Calculated properties

r2SCAN predicts that the neutral Vac(Mn) defect in Co8 Mn1 (I4/mmm) has a change in net magnetic moment per vacancy of -3.17 Bohr magnetons. r2SCAN predicts that the neutral Vac(Se) defect in Pd1 Se4 Y5 (C2/m) has a change in net magnetic moment per vacancy of 0.00 Bohr magnetons. r2SCAN+rVV10 gives the neutral Vac(Te) defect in zincblende cadmium telluride (F-43m) a change in net magnetic moment per vacancy of 0.00 Bohr magnetons. r2SCAN predicts that the neutral Vac(Sn) defect in In1 O2 Sn1 (R-3m) has a change in net magnetic moment per vacancy of 0.00 Bohr magnetons.